Simulation summary

1. m-zirconia, vacancy-Ge pair (V(O)–Ge(Zr)), charge -1, spin 1/2, on the O site with 3 Zr at a mean 2.09 Å, about C1 symmetry, nucleus: Zr with 6 O at 2.03 to 2.19 Å, 3.5 Å from the atom with the most spin: DD-PBE0 on HSE06 geometries (remark: the isotropic part is numerically unsure by about 3 MHz; the isotropic part lacks core polarization) ⁹¹Zr isotropic hyperfine coupling constant -24.4 MHz